Computed values

Formula; Space group; Case; Theory; Remark; ΔEf [eV]
sodium lithium antimonide NaLi2Sb; Fm-3m, No. 225; neutral vacancy on the antimony sublattice (VSb), 32-atom cell, from the pure elements; HSE06; doubtful: it includes the strain energy of another functional's geometry; 4.17
RuCo2CuAl4; R-3m; neutral Al vacancy (next to 4 Co, 3 Cu and 1 Ru), 32-atom cell, from the pure elements; optPBE-vdW; -; 2.34
ordered Hf0.5Zr0.5Zn; P4/mmm, No. 123; neutral zinc-on-hafnium antisite defect (ZnHf), 32-atom cell, from the pure elements; TM; doubtful: it includes the strain energy of another functional's geometry; 0.87
CdZn7S7Se; Pm; neutral H interstitial, 32-atom cell, from the pure elements; PBEsol; -; 1.99
zirconium niobium nitride Zr3Nb4N7; Cm, No. 8; neutral vacancy on the zirconium sublattice (VZr) (site 1 of 3), 42-atom cell, from the pure elements; PET-OMat-S (machine-learned potential); -; 2.37
Hf8C3N2; C2/m; neutral Hf vacancy (next to 3 C and 1 N), 26-atom cell, from the pure elements; PBEsol; -; 5.35
technetium(III) chloride; C2/m, No. 12; neutral chlorine interstitial (Cl_{i}), 32-atom cell, Cl-rich; PET-OMAD-S (machine-learned potential); doubtful: it includes the strain energy of another functional's geometry; 1.64
Ca-Y-Zn compound CaYZn10; Pmmm, No. 47; neutral vacancy on the zinc sublattice (VZn) (site 2 of 5), 24-atom cell, from the pure elements; MACE-MPA-0 (machine-learned potential); -; 0.89